Simulation summary

HSE06 predicts that O-site C paired with Hf-site Sr in monoclinic hafnium oxide (lowest formation energy configuration for each q) (remark: the supercell may bias an open shell's anisotropy; its two charges lie on unlike sites or axes; not checked against measurements) has a (-1/-2) charge transition level above the VBM at -1.5% hydrostatic volume change of 3.691 eV, a (-1/-2) charge transition level above the VBM at +1.5% hydrostatic volume change of 3.628 eV, a (-1/-2) charge transition level above the VBM at -2% biaxial strain in the (001) plane of 3.533 eV, a (-1/-2) charge transition level above the VBM at -1% strain under uniaxial stress along [100] of 3.581 eV and a (-1/-2) charge transition level above the VBM at +1% strain under uniaxial stress along [100] of 3.762 eV.
HSE06 ΔSCF on r²SCAN geometries predicts that an O atom (of a hydroxyl; neighbours Ga at 1.86 Å (which has 4 O), In at 2.11 Å (6 O); H at 0.986 Å; 0.99 Å from the defect) at interstitial H (charge -1; as a hydroxyl; nearest metals Ga at 2.2 Å, Ga at 2.4 Å, In at 2.7 Å, In at 3.0 Å and Ga at 3.2 Å) in amorphous In-Ga oxide (In:Ga = 1:5) (remark: a learned potential made the glass; metals trap two of the electrons, and in HSE06 such forms are almost never as stable as charge +1; includes a lasting rearrangement of the glass; without the cell's charged background, about 0.2 eV higher per unit of positive charge) has an O 1s core-level binding energy shift relative to the O average in the defect-free film of 0.66 eV.
r²SCAN on PBEsol geometries predicts that Pd randomly substituted for Ir in iridium [Fm3̄m, #225] (2.9 for every 100 atomic sites of the perfect crystal) has a DOS at EF of 0.86 states/(eV atom).
RPBE on rescaled r²SCAN geometries predicts that a free-standing (112) slab, 1.13 nm thick, of niobium arsenide [I4₁md, #109] (asymmetric slab of 10 atomic layers, ordered H adlayer (3.2 atoms/nm²) on the Nb-terminated top surface) (remark: functionals differ widely on its moments; a lower magnetic state may have been missed) has a DOS at EF per conductor atom of 0.696 states/(eV atom).
RPBE//rev-vdW-DF2 predicts that the elementary reaction HfF₄(ads) + SiCl₃(ads) → HfF₃(ads) + SiCl₃F(ads) on the Si-terminated (210) surface of HfSi in the b < c < a setting (remark: this method puts whole depositions too far uphill) has a ΔE of reaction with adsorbates at infinite separation of 1.66 eV.
r²SCAN with HSE06 band edges predicts that Al-site Fe in ordered In₀.₂₅Al₀.₇₅As [P4̄3m, #215] (chemically ordered alloy) (remark: less sure for a partly filled d or f shell; this method missed its lab check) has an acceptor ionization energy (0/1−) of 1.06 eV and an acceptor level (0/1−) below Ec of 1.09 eV.
r2SCAN predicts that an In atom (with a share of the trapped electrons; neighbours O at 2.10, 2.15, 2.21 and 2.58 Å; H at 2.30 Å; nearest metal In at 2.87 Å; 1.75 Å from the defect) at an O vacancy holding one H (charge -1; as H on metal; the missing O was bonded to 3 In; nearest metals In at 1.8 Å, In at 2.1 Å, In at 2.7 Å, In at 3.5 Å and In at 3.6 Å) in amorphous oxide of In and Zn in the atomic ratio 2:1 (remark: a learned potential made the glass; it may ionize in a larger cell; metals trap two of the electrons, and in HSE06 such forms are almost never as stable as charge +1) has an excess s-electron population in the atomic sphere over that of the same atom in the absence of the defect of 0.13.
r²SCAN-D4/SMD//B3LYP-D4 gives the aqueous cleavage of the Si-O bond of the silicon oxynitride cluster model Si(NH₂)₂(OH)-OSiH₃ by HF₂⁻ with NH₄⁺ (associative mechanism, 3 additional explicit waters, preformed etchant complex at 1 mol/L) (remark: this method missed its lab check; the change with temperature is unreliable; probably overstates the barrier, as another protonated group would leave first) a log10 of the pseudo-first-order Eyring rate constant per bond in s⁻¹ at 80 °C and 1 mol/L preassociated etchant of 1.2.
r²SCAN+rVV10 on rescaled rev-vdW-DF2 geometries predicts that H in place of one Al atom in the top plane of the Al-terminated Al3Ti(110) surface (H sits at the side of the vacancy, whose formation is included) (remark: the same calculation in rev-vdW-DF2 missed its lab check on pure metals) has a replacement energy of Al by H, with ½ H₂(g) as the H source and solid Al as the Al reservoir of 0.93 eV and an energy change on moving the impurity to this site from an equivalent site 5.4 Å below the surface of -1.39 eV.
rev-vdW-DF2 predicts that the loss of one I atom from adsorbed SiH₂I₂ to the Si/Ti-terminated Ti₅Si₃(0001) surface, leaving SiH₂I* and I* (remark: the program warned about an electronic state; it probably has a faster way to split) has an I-Si separation at the saddle point for the dissociating bond of 4.20 Å, a magnitude of the TS imaginary frequency with the slab atoms held fixed of 41 cm⁻¹, a q_Bader(ads) at the TS of -1.19 e and a ZPE correction to the forward barrier of -0.01 eV.
PBEsol on r²SCAN geometries gives an O vacancy (4.4 Å into the orthorhombic Hf0.5Zr0.5O2 from the electrode's outer plane that the polarization points towards; nearest its centre are Hf at 1.6 Å, Zr at 1.9 Å and Hf at 2.0 Å) in a stack of TiN(111)/Hf₀.₅Zr₀.₅O₂/TiN(111) heterostructure with an orthorhombic Hf₀.₅Zr₀.₅O₂ layer (remark: atoms' shifts narrowly missed their lab check; one small model of the interface; the stack's own moments are left out) an initial-state O 1s core-level shift (CLS) in binding energy due to the defect for a single atom at 3.2 Å from its centre (highest in value of 3 inequivalent sites there) of 0.29 eV, an initial-state Zr 3d BE with the defect minus that without it, for one atom 3.3 Å from the defect center of -0.52 eV, an initial-state O 1s BE with the defect minus that without it, for one atom 3.3 Å from the defect center of 0.15 eV, an initial-state O 1s BE with the defect minus that without it, for one atom 3.4 Å from the defect center of -0.05 eV and an initial-state Hf 4f BE with the defect minus that without it, for one atom 3.5 Å from the defect center of -0.14 eV.
PBEsol on rescaled r²SCAN geometries predicts that C trapped at a vacancy of Ta in Ta4N5 [I4/m] (C next to 1 N, host N displaced off the lattice sites, including the vacancy's formation, C taken from CH4 with release of H2, removed Ta referred to the pure element) (remark: not checked against measurements; a site further from the vacancy may bind it more) has a solution energy without ZPE correction of 7.33 eV and an E_sol incl. r2SCAN ZPE of 6.83 eV.
TASK on r²SCAN geometries gives Cd-doped BP (F-43m, 6.25% of B sites substituted, 2.7×10²¹ cm⁻³) (regularly spaced neutral dopants, constrained to the pristine r2SCAN cell, no SO coupling) (remark: not checked against measurements; its carriers are neither clearly free nor bound; the valence band edge is ill-defined) a doping-induced shift of the lowest sublevel of the split valence band edge of -1.214 eV, a spectral weight of the lowest VBM-derived level of 30 %, a doping-induced shift of the second-lowest sublevel of the split valence band edge of 0.733 eV and a spectral weight of the second-lowest sublevel of the split valence band edge of 62 %.
r²SCAN on r²SCAN+rVV10 geometries gives a surface O atom (bonded to 3 Ti, and to In of the adsorbate; level with the adsorbate-free surface's top heavy atom; one of 2 alike) beside the adsorbed product of the step O-H* + InMe3 → O-InMe2* + CH4 on TiN(111), with a full layer of O in the places of the next N, and H on one O in three (coverage 1.08 per nm²) (remark: an idealized termination; the product may have lower forms) a Bader effective charge of oxygen in the ground state of -1.30 e, a Bader charge of O with the core hole (hole charge included) of -0.84 e and a spread of the O 1s initial-state shifts across like atoms (highest minus lowest) of 0.07 eV.
LAK ΔSCF on r²SCAN geometries predicts that a Zn atom (neighbours O at 1.97, 2.03 and 2.14 Å; H at 1.55 Å; nearest metal Ga at 2.90 Å; 1.55 Å from the defect) at interstitial H (charge -1; as H on metal; nearest metals Zn at 1.6 Å, Zn at 2.2 Å, Zn at 2.4 Å, Zn at 2.8 Å and Ga at 2.8 Å) in amorphous oxide of Ga and Zn in the atomic ratio 1:1 (remark: not checked against measurements; a learned potential made the glass; usually not the lowest form at this charge; includes a lasting rearrangement of the glass; without the cell's charged background, about 0.2 eV higher per unit of positive charge) has a Zn 2p core-level binding energy shift relative to the Zn average in the defect-free film of 0.38 eV.
LDA gives a bilayer of GaSe-type Ga2SSe (S-Ga-Ga-Se from the bottom) sliding from AbbA BaaB to AbbA CbbC stacking (sites labeled bottom to top, uppercase for anions and lowercase for cations) (remark: not checked against measurements; the LDA lacks long-range dispersion) an interlayer binding energy (in AbbA BaaB stacking) of 8.60 meV/Å².
RPBE//rev-vdW-DF2 gives Ru(hfac)2(CO)2 adsorbed on Ru(0001) precovered with 15.7 Zn per nm² (1.59 nm² cell, hfac: hexafluoroacetylacetonate) (remark: the same calculation in rev-vdW-DF2 missed its lab check on clean surfaces; the clean surface was searched harder than the layer; it binds differently on the clean surface) a change in adsorbate binding energy from the clean surface (positive = weakened, negative = strengthened) of -0.78 eV.
RPBE//rev-vdW-DF2 predicts that AlCl₃* → AlCl₂* + Cl* on Al/Ni-terminated NiAl(110) with 3.7 (Cp) per nm² already adsorbed (surface cell area 1.64 nm²) (remark: the saddle has no imaginary mode on a rigid slab; it binds differently on the clean surface; the clean surface's cell may differ in width) has a transition-state energy relative to that on the clean surface, both referenced to the gas phase of 1.92 eV.
transition-state theory on r²SCAN+rVV10 predicts that the reaction O-SiH2Me* + NH3 → O-SiHMe(NH2)* + H2 (co-reactant's ligand exchange; following O-H* + SiH3Me → O-SiH2Me* + H2; the grafted Si is bonded to one O of the surface) on α-cristobalite SiO₂(101) at a hydroxyl coverage of 4.9 nm⁻² (one OH per silanol Si) (1.63 nm² supercell) (remark: this method missed its lab check on barriers; a higher saddle may lie on the way) has a lg(k/s⁻¹) for passage over the barrier from the adsorbed state at 300 °C of -0.2 and a lg(k/s⁻¹) for passage over the barrier from the adsorbed state at 400 °C of 1.4.
PBE0-D3(BJ) on r²SCAN+rVV10 geometries gives the reaction Hf-N + H2 → Hf-H + H-N of one molecule with one Hf-N bond in Hf₂Si₂O₅N₂ (amorphous) (attack on Hf bonded to 5 O and 3 N, cleaving one typical 2.41 Å bond to N that carries 2 Si and 2 Hf, at 90°, 97° and 129° to that bond) (remark: a learned potential made the glass; the attacked bond doesn't fully break; the search may have missed a lower form; the product is barely a minimum) a calculated product-state energy gap of the cell at the Gamma point of 5.04 eV.
LAK on r²SCAN geometries gives an O atom (bonded to 4 In; 2.89 Å from the defect) at interstitial H (charge -1; as H on metal; nearest metals In at 1.7 Å, In at 2.5 Å, In at 3.1 Å, In at 3.3 Å and In at 3.4 Å) in amorphous oxide of In and Zn in the atomic ratio 5:1 (remark: such values missed their lab check; a learned potential made the glass; usually not the lowest form at this charge; includes a lasting rearrangement of the glass) a ¹⁷O quadrupolar coupling constant C_Q of 3.40 MHz.
binary-encounter-Bethe (BEB) theory on G0W0 levels//ωB97X-D3(BJ) predicts that gaseous RhBr(CO)3 (name: bromotricarbonylrhodium) (remark: not checked against measurements) has an electron-impact total ionization cross section (TICS) at 10 eV of 0.310 Å², an electron-impact total ionization cross section (TICS) at 12 eV of 1.55 Å², an electron-impact total ionization cross section (TICS) at 15 eV of 3.69 Å², an electron-impact total ionization cross section (TICS) at 20 eV of 7.19 Å², an electron-impact total ionization cross section (TICS) at 30 eV of 12.9 Å² and an electron-impact total ionization cross section (TICS) at 50 eV of 17.7 Å².
r²SCAN+rVV10 gives Ba- and Nb-codoped o-Hf₀.₅Zr₀.₅O₂ (Pca2₁), Ba at 6.25% and Nb at 12.5% of the cation sublattice (stress-free, one SQS (Hf₁₃Zr₁₃Nb₄Ba₂O₆₄), homogeneous switching, polar layers become spacers and spacers become polar) an average relative displacement of anions and cations on polarization reversal of 0.545 Å and an anion effective charge Z_eff averaged over its displacement of -1.94 e.
PBEsol on r²SCAN+rVV10 geometries gives a freestanding corundum-type Al₂O₃ (α phase, R3̄c) nanosheet with (0001) faces and a thickness of 7 cation layers (2×2 periodicity, unpassivated, Ga substituted for Al at 1 per 78 Å² cell in cation layer 1 from the surface, orientation indexed to a = 4.8 Å, b = 4.8 Å, c = 13.0 Å) (remark: not checked against measurements) a solution energy (taking up β-Ga2O3 and giving off corundum) of -0.470 eV per Ga and a vacuum-level offset of the doped film minus that of the undoped film (dopant-side face relative to the opposite face) of -0.02 eV.
RPBE//r²SCAN+rVV10 predicts that the etch step *InF3 + *O + HF(g) + HF(g) → *InF3-F + *O-H + HF(g) (HF splitting its H-F bond over InF3 and O, with a second HF as the proton's relay) on fluorinated cubic bixbyite In₂O₃(111) with F density 10.1 nm⁻² (at a site with one In that starts bonded to O at 2.09, O at 2.17, O at 2.29, F at 2.11, F at 2.16 and F at 2.24 Å, 1.78 nm² cell) (remark: not checked against measurements; a surface atom is also pulled from its site; the surface has many forms, and lower ones may exist) has an E(separated products) − E(separated reactants) of 0.05 eV, a relative energy of the adsorbed product state (separated reactants = 0) of -0.26 eV and a desorption energy of the gas-phase product of 0.31 eV.
ωB97X-D3(BJ) gives the product complex of the gas-phase abstraction Cu(Me-amd) + O → Cu(CH3NC(CH2)NCH3) + OH (triplet; Me-amd: N,N'-dimethylacetamidinate) a ΔS with respect to the free reactants at 298 K and 1 bar of -118.2 J/(mol K), a r(Cu–O) for the extra bond linking the two reactants of 1.78 Å, a bond order (Mayer) of the additional Cu···O bonding interaction between the reactants of 1.06, a Hirshfeld group charge Q of the atoms originating from the first reactant of 0.50 e and an α minus β electron population on the first reactant's atoms of 1.85.
r2SCAN predicts that Sb at the Σ11 (332)[1-10] symmetric tilt grain boundary in bcc Mo (substituting for Mo 3.8 Å from the boundary plane, one solute atom per 0.93 nm²) (remark: this method missed its lab check) has a segregation energy ΔE_seg from a bulk Mo substitutional site (negative if bound) of -0.29 eV.
PBEsol gives the band of the Ga-O stretch of OH bonded to Ga (one mode per cell) at the reacting site before the step O-SnMe3* + H2O → O-SnMe2(OH)* + CH4 (earlier: SnMe4 binds at O-H and loses Me as CH4) on amorphous InGaZnO₄ surface with 6.9 OH groups per nm² (cell area 1.2 nm²) (remark: not checked against measurements; one small patch, and a learned potential made the glass; rough, from few k-points) an infrared intensity per cell, sum of the two in-plane polarizations of 37 km/mol.
r2SCAN predicts that an O atom (bonded to 2 In and 2 Zn; 2.83 Å from the defect) at interstitial H (charge -1; as H on metal; nearest metals Zn at 1.7 Å, In at 1.9 Å, Zn at 2.7 Å, Zn at 2.8 Å and Zn at 3.0 Å) in amorphous In-Zn oxide (In:Zn = 1:5) (remark: such values missed their lab check; a learned potential made the glass; usually not the lowest form at this charge; includes a lasting rearrangement of the glass) has a ¹⁷O quadrupolar coupling constant C_Q of 2.04 MHz and a quadrupolar asymmetry parameter ηQ of 0.46.
HSE06 predicts that Al-site Hf paired with Al-site Zr in alpha-alumina (charge state -1, total spin 1/2, approximate point group C1) has a total spin-up minus spin-down population of the Al atoms of 0.04 electrons, a total spin-up minus spin-down population of the Hf atoms of 0.27 electrons, a total spin-up minus spin-down population of the O atoms of 0.31 electrons and a total spin-up minus spin-down population of the Zr atoms of 0.38 electrons.
LAK on r²SCAN geometries gives an O atom (bonded to 3 In and 1 Ga; 3.83 Å from the defect) at an O vacancy (charge +2; the missing O was bonded to 3 In; nearest metals In at 2.3 Å, In at 2.6 Å, Ga at 2.9 Å, In at 3.3 Å and Ga at 3.4 Å) in amorphous In-Ga oxide (In:Ga = 2:1) (remark: such values missed their lab check; a learned potential made the glass; the sign means little, as η is near 1) a ¹⁷O quadrupolar coupling constant C_Q of -2.15 MHz.
r2SCAN predicts that S on Si's site next to interstitial O in diamond cubic Si [Fd-3m] (in its lowest form at each charge) has a relaxation volume (charge state +1, electron reservoir at the VBM) of 12.9 Å³, a V_rel (q = +1, EF = CBM) of 10.1 Å³, a biaxial strain coefficient of the defect formation energy ((001) plane, tensile positive), lowest value over all orientations, charge state +1, Fermi energy at the valence-band edge of -112 meV/%, a largest (most positive) strain derivative of the formation energy among defect orientations, (001) biaxial tension, charge state +1, Fermi level at the valence band maximum of -86 meV/%, a dE_f/dε for uniaxial stress ∥ [110] (ε > 0 in tension, q = +1, EF = E_VBM, min. over orientations) of -142 meV/% and a formation energy change per unit tensile strain under [110] uniaxial stress, highest value over orientations, q = +1, EF at the valence band maximum of 37 meV/%.